Simulation summary

At the r2SCAN on HSE06 geometries level, vanadium on the Si site complexed with interstitial C in 4H-silicon carbide in P63mc (4H polytype, charge +1, spin 1, on the quasi-cubic site of Si, about C3v symmetry, nucleus: V with 5 C at 1.75 to 2.24 Å and 3 Si at 2.58 Å, part of the defect and with the most spin) (remark: transition-metal guests' couplings missed their lab check; the ground state is unsure; the orbital term is left out, and may be large) shows a dipolar ⁵¹V hyperfine coupling T (A∥ = a_iso + 2T) of 4.31 MHz.